Computed values

crystal, symmetry, method, result
rhombohedral Ca4Pt2Cu, "R-3m, rhombohedral", DFT-r2SCAN, formation energy -0.6 eV per atom
trigonal Cs3NaHg2F9, "P-3m1, trigonal", DFT-HSE06, calculated band-gap energy 0.0 eV
monoclinic Ba2CuMgCr2F14, "C2/c, monoclinic", r²SCAN+U, 2p orbital population per F atom (occupied states) 5.7; centroid of the occupied F 2p PDOS (E_VBM = 0) -3.60 eV
triclinic Cr2MoSiO6, "P1, triclinic", r²SCAN+U, CBM effective mass 3.70 m0
Sr3Ge2Si2, C2/m, DFT-r2SCAN, cell volume per atom 27 Å³/atom
rhombohedral Nb2MoSe4S2, "R3m, rhombohedral", r²SCAN+rVV10, largest magnetic moment from the spin density integrated over an atomic sphere 0.49 μ_B
Cu2HfSeS2, C2/m, DFT-r2SCAN, second-order elastic constant C11 117 GPa; second-order elastic constant C12 40.7 GPa; second-order elastic constant C13 37.4 GPa; second-order elastic constant C22 126 GPa; second-order elastic constant C23 36.6 GPa; second-order elastic constant C33 66.0 GPa
triclinic C12H15F3N4O2Sn, "P-1, triclinic", r²SCAN+rVV10, 5s orbital population per Sn atom (occupied states) 0.6; centroid of the occupied Sn 5s PDOS (E_VBM = 0) -7.73 eV; 5p orbital population per Sn atom (occupied states) 0.9; centroid of the occupied Sn 5p PDOS (E_VBM = 0) -5.06 eV; 2p orbital population per C atom (occupied states) 2.8; centroid of the occupied C 2p PDOS (E_VBM = 0) -4.54 eV
MgCrB4, I-4m2, DFT-r2SCAN, absolute value of the nuclear quadrupole coupling constant of chromium 11.8 MHz; maximum chromium nuclear quadrupole resonance (NQR) frequency 6.41 MHz
tetragonal NaCdScF6, "P42nm, tetragonal", DFT-r2SCAN, average Bader charge of Na 0.91 e; average Bader charge of Cd 1.53 e; average Bader charge of Sc 2.26 e; average Bader charge of F -0.78 e
triclinic C7H6N4S, "P-1, triclinic", r²SCAN+rVV10, effective electron mass at 7° to the a* axis 4.6 m0; electron effective mass at 4° from [01−1] 13 m0
trigonal NaTlF4, "P3121, trigonal", DFT-r2SCAN, average Bader charge of Na 0.91 e; average Bader charge of Tl 1.97 e; average Bader charge of F -0.72 e
Ti2FeIr2AgAl2, P-4m2, DFT-r2SCAN, Vzz at the Ag nucleus 1.54 ×10²¹ V/m²; Ag-site field-gradient asymmetry parameter 0.00; Vzz at the Al nucleus -0.39 ×10²¹ V/m²; Al-site field-gradient asymmetry parameter 0.36; absolute value of the nuclear quadrupole coupling constant of aluminum 1.37 MHz; maximum aluminum nuclear quadrupole resonance (NQR) frequency 0.402 MHz
CaLa2Te3, Immm, r²SCAN+rVV10, worst-axis resistivity scaling figure of merit ρ0 × λ 30.9 ×10⁻¹⁶ Ω m²
tetragonal Hf2NbZn, "P4/mmm, tetragonal", DFT-r2SCAN, average atomic basin volume of hafnium from Bader analysis 17.4 Å^3; average atomic basin volume of niobium from Bader analysis 21.3 Å^3; average atomic basin volume of zinc from Bader analysis 19.8 Å^3
tetragonal GdYZn2As2O2, "P4mm, tetragonal", r²SCAN shifted to the HSE06 gap, calculated onset–gap separation (E_onset − E_gap) 0.55 eV; direct absorption onset at α = 10 μm⁻¹ 2.72 eV; absorption coefficient at 589 nm from direct transitions 0.21 per μm; ideal solar conversion efficiency of a 0.5 micron thick PV cell without phonon-assisted absorption 13.6 %